hydroxylated (-111) surface of monoclinic HfO2 (2.3 terminal OH/nm², 2.3 bridging OH/nm², 2.3 H2O/nm²), surface Hf atom (bonded to 6 O, and to O of the adsorbate; 1.9 Å below the adsorbate-free surface's top heavy atom) beside the adsorbed product of the step O-H* + Ti(OiPr)4 → O-Ti(OiPr)3* + iPrOH, at a coverage of 0.76/nm² by r²SCAN ΔSCF on r²SCAN+rVV10 geometries (remark: its lab check passed, but had no case like this; the product may have lower forms; less sure for a transition metal in a compound) -> Hf 4f7/2 chemical shift referenced to the substrate's own Hf 4f7/2 line 0.07 eV, ΔBE_initial(Hf 4f7/2) vs. substrate peak 0.01 eV, final-state contribution to the Hf 4f7/2 core-level shift relative to the substrate peak 0.06 eV